First-principles data

formula & space group & system & theory & remark & result \\
\hline
K$_{2}$CuBrCl$_{6}$ & I4/mmm, tetragonal & - & r²SCAN & - & energy of formation -1.1 eV per atom \\
Rb$_{2}$K$_{2}$CdP$_{2}$ & R$\bar{3}$m, rhombohedral & - & MACE-MPA-0 (machine-learned potential) & - & shear modulus (Hill average) 5.94 GPa; Young's modulus (Hill average) 15.59 GPa; elastic constant C11 21.89 GPa; elastic constant C12 10.03 GPa; elastic constant C13 6.30 GPa; elastic constant C33 37.46 GPa \\
Ga$_{4}$PAs$_{3}$ & P$\bar{4}$m2, tetragonal & neutral Ga antisite on the As site (site 2 of 2), 32-atom host supercell & r²SCAN & - & mean outward shift of the defect site's first shell of neighbours 0.017 Å; largest shift of a host atom 0.054 Å \\
Zn2PBr & I-42d & neutral H interstitial, 32-atom cell & DD-PBE0 & - & theoretical widest gap near the Fermi level 1.298 eV; theoretical gap between filled and empty levels 1.066 eV; net spin moment of the cell 1 μB; largest spin moment on one atom 0.224 μB \\
BaAuAl$_{6}$ & P4/mmm, tetragonal & neutral Al self-interstitial, 32-atom host supercell & SCAN+rVV10 & - & density of states within about 0.4 eV of the Fermi level 0.261 states/eV per atom \\
YPt$_{2}$In & - & slab model of the (010) surface, roughly 9 angstroms thick, using the ordered phase's crystallographic axes, outermost indium atoms replaced by gallium & HSE06 & - & density of states within about 0.2 eV of the Fermi level 0.363 states/eV per atom \\
CsFeF4 & P4/nmm & Ba substituting for Cs (site 2 of 2), 1 in 4 & GGA-PBEsol & not the ground state; doubtful: two programs disagree under PBEsol & substitution energy -3.4 eV \\
Al$_{3}$In$_{5}$O$_{12}$ & Imm2, orthorhombic & - & r²SCAN & doubtful: the cell and its end members may not have kept one structure & energy of mixing from Al2O3 and In2O3 in the P63/mmc structure 143.3 meV/atom \\
ZrTiVN$_{3}$ & P3m1, trigonal & C substitutional on N (next to 3 Ti and 3 V), on 1 of 12 sublattice sites & LDA & doubtful: it includes the strain energy of another functional's geometry & substitution energy 2.3 eV \\
Si$_{5}$CGe$_{4}$ & I$\bar{4}$, tetragonal & - & mTASK & - & theoretical widest gap near the Fermi level 1.235 eV; theoretical gap between filled and empty levels 1.235 eV \\
(101)-oriented Sc$_{5}$Ru$_{4}$Pt surface & P4/mmm, tetragonal & 6.2 Å thick film & PET-OMat-S (machine-learned potential) & - & surface energy 2.0 J/m² \\
(11$\bar{2}$0)-oriented RbScS$_{2}$ surface & R$\bar{3}$m, rhombohedral & 5.7 Å thick film & LDA & - & electron affinity 3.1 eV \\
(010)-oriented Mg$_{3}$In$_{2}$Ga surface & Cmmm, orthorhombic & 20.4 Å thick film & r²SCAN & - & surface energy 0.7 J/m² \\
SrRuCoAs2 & I-4m2 & - & BEEF-vdW & - & density of states within about 0.4 eV of the Fermi level 0.500 states/eV per atom \\
Mg$_{2}$Au$_{2}$Ag & P4/mbm, tetragonal & neutral Au antisite on the Mg site, 30-atom host supercell, chemical potentials taken from the elemental phases & r²SCAN+SOC & doubtful: it includes the strain energy of another functional's geometry & defect formation energy 1.1 eV \\
Rh2Sn3 & P63/mmc & (11-20) surface, 8.3 Å film & r²SCAN & - & surface energy 1.2 J/m² \\